First-principles data

crystal  case  functional  remark  result
Pca2₁ HfO2 with Ca on 6.25% and W on 6.25% of the cation sites  stress-free, single Hf28Ca2W2O64 special quasirandom structure, collective polarization reversal through the nonpolar tetragonal intermediate  PBEsol  not checked against measurements  switching barrier 46.5 meV per formula unit; energy of the reversed state relative to the start, with the dopants left in place -8.6 meV per formula unit; spontaneous polarization (half the charge switched along c) 53.5 μC/cm²
magnesium-doped Hf0.5Zr0.5O2 in the polar Pca2_1 phase, Mg on 3.12% of cation sites with compensating V_O on 1.56% of O sites  (001)-oriented film at +3% biaxial strain, single Zr16Hf15MgO63 special quasirandom structure, lowest unconstrained polarization-switching path found for 32 formula units  LDA  not checked against measurements; the path passes a structure below both polar states; its saddle is one of uniform reversal  switching barrier 13.0 meV per formula unit
Sn-doped polar orthorhombic HfO2 (Pca2₁) with Sn on 6.25% of cation sites  (001)-oriented film at +2% biaxial strain, single Hf30Sn2O64 special quasirandom structure, lowest unconstrained polarization-switching path found for 32 formula units  r2SCAN  not checked against measurements; the path passes a structure below both polar states; its saddle is one of uniform reversal  switching barrier 4.2 meV per formula unit
wurtzite AlN with Ca on 16.7% of the cation sites and Ti on 16.7% of the cation sites  (0001) film at -1% biaxial strain, one quasi-random Al32Ca8Ti8N48 cell, lowest unconstrained path found for polarization reversal in 48 formula units  PBEsol  not checked against measurements  switching barrier 58.3 meV per formula unit
Pca2₁ HfO2 with Y on 6.25% and Ta on 6.25% of the cation sites  (001)-oriented film at +2% biaxial strain, single Hf28Y2Ta2O64 special quasirandom structure, lowest unconstrained polarization-switching path found for 32 formula units  r²SCAN+rVV10  not checked against measurements; the path passes a structure below both polar states; its saddle is one of uniform reversal  switching barrier 12.1 meV per formula unit
Pca2₁ HfO2 with Ca on 6.25% and Ta on 12.5% of the cation sites  unstressed, one Hf26Ta4Ca2O64 SQS, uniform polarization inversion, SA-type oxygen displacement across the cation planes, Pbcm structure on the path  r²SCAN+rVV10  not checked against measurements  switching barrier 158.6 meV per formula unit; energy of the reversed state relative to the start, with the dopants left in place 2.7 meV per formula unit; spontaneous polarization (half the charge switched along c) 68.6 μC/cm²
gallium-doped ZrO2 in the polar Pca2_1 phase, Ga on 6.25% of cation sites with compensating V_O on 1.56% of O sites  +2% biaxially strained (111) film, disorder represented by a single Zr30Ga2O63 SQS, concerted polarization flip via Pbcm as the oxygens pass between cations from one side of their plane to the other  r2SCAN  not checked against measurements  switching barrier 161.7 meV per formula unit; energy of the reversed state relative to the start, with the dopants left in place 13.1 meV per formula unit; spontaneous polarization (half the charge switched along c) 80.3 μC/cm²
ferroelectric orthorhombic (Pca2_1) HfO2 with 3.12% uncompensated oxygen vacancies (per O site)  (001) film, in-plane strain -2% (biaxial), Hf32O62 cell, uniform P → −P with polar and spacer layers swapped  HSE06 on r²SCAN+rVV10 geometries  not checked against measurements  switching barrier 74.5 meV per formula unit